silicon (Si), platinum–zinc complex (Pt_Si–Zn_Si), overall spin moment 0 μB when the defect charge is 0, 1 μB when it is -1 | r2SCAN + one-dimensional multiphonon theory with HSE06 coupling (remark: such values missed their lab check badly, and real capture can be far faster) | direct nonradiative multiphonon electron capture cross section at T = 300 K, initial charge state 0: 1.1e-15 cm²
(001)-cut slab of alpha-PbO₂-type TiO₂ (Pbcn) with 10 cationic layers and vacuum on both sides, Miller indices referred to a 4.5 × 5.5 × 4.9 Å cell, clean surface | r2SCAN+rVV10 (remark: the same calculation in HSE06 missed its lab check; the k-mesh can miss a band edge) | IP (bulk VBM, average of both sides): 7.45 eV
Ruddlesden-Popper Sr₃Ti₂O₇ with Sr-site Ca substitution (x = 1/2 per formula unit), stress-free, space group P1, the ideal Ruddlesden-Popper cell's axes a ≤ b | LDA (remark: the same calculation in r2SCAN+rVV10 missed its lab check; the cell is polar, so this may be a frozen ferroelectric's response) | soft-mode frequency (E ∥ a): 108 1/cm | soft phonon frequency for polarization along b: 157 1/cm | soft TO mode frequency for E ∥ c: 210 1/cm | soft-mode fraction of the ionic dielectric tensor component ε_ion,aa: 0.27 | soft-mode fraction of the ionic dielectric tensor component ε_ion,bb: 0.14 | soft-mode dielectric strength normalised to the sum over all polar phonons (E ∥ c): 0.30
indium gallium zinc oxide (ZnInGaO₄) (R3m), silicon on the gallium site (Si_Ga), ordered approximant, +1 charged defect, excl. free-carrier scattering, directional avg. | PBEsol (partly with r2SCAN force constants) + T-matrix and Boltzmann transport (remark: the same calculation in r2SCAN missed its lab check on dopants that give free carriers; the defect's scattering is probably a little low; the real, disordered material conducts heat much less well) | κph (T = 300 K, n_def = 1 × 10¹⁷ cm⁻³): 23.2 W/(m K) | lattice thermal conductivity at 300 K for a defect concentration of 1 × 10¹⁸ cm⁻³: 23.2 W/(m K) | phonon thermal conductivity at 300 K and a defect density of 1 × 10¹⁹ cm⁻³: 23.1 W/(m K) | κph (T = 300 K, N_def = 1 × 10²⁰ cm⁻³): 22.0 W/(m K) | κL at 300 K with 1 × 10²¹ defects/cm³: 17.1 W/(m K)
Rh (Fm-3m), V on Rh's site at the coherent twin boundary on (111) | r2SCAN | net atomic charge of V from Bader analysis, site nearest the fault plane: 1.29 e | distance between vanadium and its closest atom, for V on the site nearest the fault plane: 2.644 Å | vanadium Bader net charge away from the fault (bulk-like site): 1.30 e | nearest-neighbor distance of V far from the fault: 2.65 Å | relaxation volume at a bulk-like site far from the fault plane: -1.0 Å^3
titanium diboride (TiB₂) (P6/mmm), cobalt on the titanium site (Co_Ti), element-rich limits at μi = μi(pure element) or where a vacancy formation energy reaches zero, other compounds neglected | PBEsol on r2SCAN geometries (remark: not checked against measurements; may not be converged with the cell's size) | dissolution energy of Co from bulk Co (Ti-rich): 4.44 eV | dissolution energy of Co from bulk Co (B-rich): 1.05 eV
Cu(111) (clean surface), N atom (in FN; bonded to F, and to 3 Cu of the surface) of reacted NF3 (split into FN (on Cu) and 2 × F (on Cu)), at a coverage of 1.14/nm² | RPBE ΔSCF on r2SCAN+rVV10 geometries (remark: not checked against measurements; other products may be lower) | XPS chemical shift of N 1s vs. N bonded to 3 F in NF₃(g) (adsorbate-free surface work function added): -11.29 eV
isolated system of one neutral manganese atom and one neutral barium atom, lowest potential curve found, separated-atom asymptote set to zero | scalar-relativistic r2SCAN (remark: not checked against measurements) | interaction energy at a separation of 0.7 Å: 654.4 eV | interaction energy at a separation of 0.8 Å: 402.3 eV | interaction energy at a separation of 0.9 Å: 246.2 eV | interaction energy at a separation of 1 Å: 151.1 eV | interaction energy at a separation of 1.1 Å: 95.32 eV | interaction energy at a separation of 1.2 Å: 61.53 eV